{"compound": "4H-SiC", "space_group": "P63mc", "system": "B on Si's site next to interstitial F, 4H polytype, charge -1, spin 1/2, on the quasi-cubic site of Si, about C1 symmetry, nucleus: C with 3 Si at 1.80 to 1.83 Å and 1 F at 1.90 Å, with the most spin", "method": "hybrid DFT (HSE06)", "remark": "this charge is never the stable one", "principal ¹³C hyperfine value (smallest in size) [MHz]": 12.2, "principal ¹³C hyperfine value (middle in size) [MHz]": 12.3, "principal ¹³C hyperfine value (largest in size) [MHz]": 186, "core-polarization part of the isotropic ¹³C hyperfine coupling [MHz]": -66.3}